HSE06 ΔSCF run on amorphous Al2O3 film on amorphous InGaZnO4, added F atom (bonded to 2 Al at 1.89 to 1.91 Å with an angle of 135°; 0.7 Å into the amorphous Al2O3 from the interface) at an O vacancy with added F (charge +1; 0.7 Å into the amorphous Al2O3 from the interface) in a stack (remark: atoms' shifts narrowly missed their lab check; one small model of the interface; includes a wider rearrangement of the stack) finished: core-level F 1s binding energy (on a scale that puts the mean O 1s line of the amorphous Al2O3 at 531 eV, calibrated to one measured line of each element) = 685.95 eV
r²SCAN ΔSCF on r²SCAN+rVV10 geometries run on F-terminated m-HfO2(-111) (18.3 F nm⁻²), surface F atom (bonded to Hf; 0.4 Å below the adsorbate-free surface's top heavy atom) beside intact adsorbed N2H4, adsorbed at an areal density of 0.76/nm² (remark: its lab check passed, but had no case like this; the surface is metastable, as it has a lower form; a bond of the surface opens) finished: F 1s core-level binding energy (CLBE, from the surface's pre-adsorption vacuum level, aligned to one measured peak) = 691.17 eV